First-principles data

According to RPBE ΔSCF on r2SCAN+rVV10 geometries, a Si atom (bonded to 3 O and C) of intact adsorbed SiMe(OMe)3 on bare Cu(111) (coverage 1.14 per nm²) (remark: not checked against measurements; the hole is probably overscreened in this small cell) has a core-level Si 2p3/2 binding-energy shift (relative to Si bonded to 3 O and C in gaseous SiMe(OMe)3, after adding the adsorbate-free surface's work function) of 0.09 eV.
According to PBEsol ΔSCF on r2SCAN+rVV10 geometries, a Si atom (in Cl4Si2; bonded to 2 Cl and Si, and to O of the surface; one of 2 alike) of reacted Si2Cl6 (split into Cl4Si2 (on Cu and O) and 2 × Cl (on Cu)) on pristine Cu2O (111) facet (areal coverage of 0.81 per square nanometer) (remark: not checked against measurements; another termination may be more stable; the surface is metastable, as it has a lower form; other products may be lower; less sure, as electrons probably drifted into a level that the hole pulls down) has a core-level Si 2p3/2 binding-energy shift (relative to Si bonded to 3 Cl and Si in gaseous Si2Cl6) of -2.04 eV.